Simulation summary

atomic O adsorbed on α-cristobalite SiO2(101) with 4.9 OCH3 per nm², coverage 0.61 per nm², reacted: OH (with H from the surface, on C) by ωB97M-V//r2SCAN+rVV10 (remark: not checked against measurements) → reactive chemisorption energy, gas-phase reference (negative = exothermic) -4.82 eV, reactive adsorption energy (against half a free O2 molecule) -2.15 eV
Zr(NMe2)4 adsorbed on β-Si3N4(0001) with 6.0 F and 6.0 NH per nm², coverage 0.67 per nm², reacted: split into ZrC6H18N3F (with F from the surface, unbound) and C2H6N (on Si), 1 Zr-N bond opened by rev-vdW-DF2//r2SCAN+rVV10 (remark: not checked against measurements; other products may be lower) → reactive chemisorption energy, gas-phase reference (negative = exothermic) -1.25 eV
MeCHO adsorbed on Si(100)-(2×1), with one H on each dimer atom, coverage 0.85 per nm², reacted: C2H5O (with H from the surface, on Si) by ωB97M-V//r2SCAN+rVV10 (remark: not checked against measurements; other products may be lower) → reactive chemisorption energy, gas-phase reference (negative = exothermic) -1.84 eV
SiH₂Cl₂ on hydroxylated β-Ga₂O₃(010) with 5.8 nm⁻² terminal and 5.8 nm⁻² bridging OH, coverage 0.73 per nm², reacted: split into SiH2Cl (on O) and Cl (on Ga), 1 Si-Cl bond opened by HSE06-D3//r2SCAN+rVV10 (remark: not checked against measurements; other products may be lower) → reactive chemisorption energy, gas-phase reference (negative = exothermic) -1.76 eV
AsH₃ on O-precovered W(110) (half monolayer, threefold hollows, 2×1 periodicity), coverage 0.88 per nm², reacted: split into AsH2 (on W) and H (on W), 1 As-H bond opened by RPBE (remark: not checked against measurements; other products may be lower) → reactive chemisorption energy, gas-phase reference (negative = exothermic) -0.83 eV
ClF₃/AlN(10-10), clean surface, coverage 1.08 per nm², reacted: split into Cl (on N) and 3 × F (on Al), 3 Cl-F bonds opened by RPBE-D3//r2SCAN+rVV10 (remark: not checked against measurements) → reactive chemisorption energy, gas-phase reference (negative = exothermic) -10.18 eV
adsorbed HI on bare Ru(0001), coverage 0.99 per nm², reacted: split into I (on Ru) and H (on Ru), 1 I-H bond opened by r2SCAN+rVV10 (remark: this method missed its lab check; other products may be lower) → reactive chemisorption energy, gas-phase reference (negative = exothermic) -3.50 eV
CH3F adsorbed on bare cubic TaN(100), distorted, coverage 0.65 per nm², reacted: split into CH3 (on Ta) and F (on Ta), 1 C-F bond opened by vdW-DF2 (remark: the same calculation in r2SCAN+rVV10 missed its lab check; the thin slab distorts; the surface is metastable, as it has a lower form; other products may be lower) → reactive chemisorption energy, gas-phase reference (negative = exothermic) -3.49 eV